We ran r²SCAN+rVV10 on K3Zn2GaSb3 [P31m] and found that its compression modulus is 28 GPa.